Within RPBE//r²SCAN+rVV10, H2 adsorbed on a full inhibitor layer of ethanol (bound by EtOH → C2H5O* + ½ H2; 4.7 per nm²) on bare Cu(111) surface (supercell area of 1.48 nm²) (remark: r2SCAN+rVV10 missed its lab check on layers' densities and losses) is found to have an E_ads of the molecule (negative = bound) of 0.01 eV.
Within optB88-vdW//r²SCAN+rVV10, MoCl5 adsorbed on a full inhibitor layer of 1,2,4-triazole (bound by triazole → C2H3N3*; 2.6 per nm²), less one molecule per cell, on bare Mo(110) surface (supercell area of 1.54 nm²) (remark: not checked against measurements) is found to have an E_ads of the molecule (negative = bound) of -6.50 eV.